{"compound": "stishovite (SiO2)", "space_group": "P42/mnm", "method": "DFT (LDA)", "formation enthalpy [eV per atom]": -3.2, "measured": "formation enthalpy -874.4 kJ/mol (stishovite, 298 K)"}
{"compound": "α-Si3N4", "space_group": "P31c, #159", "system": "Ge substituting for Si (Ge_Si) (site 2 of 2), sublattice concentration 1/12", "method": "SevenNet-0 (machine-learned potential)", "substitution energy E_sub [eV]": 2.5}
{"compound": "HgZnS2", "space_group": "P3m1, #156", "system": "neutral Hg-on-Zn antisite (Hg_Zn), 36-atom cell, chemical potentials of the pure elements", "method": "DFT-PBEsol", "energy of formation [eV]": 1.2}
{"compound": "WTaO4", "space_group": "P-421m", "method": "DFT-r2SCAN", "lattice constant a [Å]": 4.921, "c-axis length [Å]": 5.675}